First-principles data

GGA-PBE gives a (110)-oriented CoPtAl$_{2}$ surface (P4/mmm, tetragonal) (6.4 Å film) an electronic density of states near the Fermi level (within about 0.2 eV) of 0.474 states/eV per atom, a spin polarization near the Fermi level of -4.31 % and a maximum local spin moment of 0.332 Bohr magnetons.
GGA-PBE gives a (001)-oriented body-centered cubic molybdenum surface (7.8 Å film) an electronic density of states near the Fermi level (within about 0.2 eV) of 1.365 states/eV per atom.